{"compound": "regular Si–O bond in the interfacial region of SiO₂ on Si(001)", "system": "0.7 Å into the amorphous SiO2 from interface 1, total charge 0, reaction: among the atoms of Si-O + HCl, a step that breaks Cl-H and forms Si-Cl and O-H", "method": "RPBE", "remark": "one path at one site in one model; a more direct path may be much lower; not checked against measurements", "ΔE_TS vs. neutral site + HCl(g) [eV]": 2.11}